Simulation summary

| Crystal | Space group | Method | Magnetic moment [Bohr magnetons per atom] |
|---|---|---|---|
| Li5Ta24Se49 | P3m1 | r2SCAN+rVV10 | 0.0 |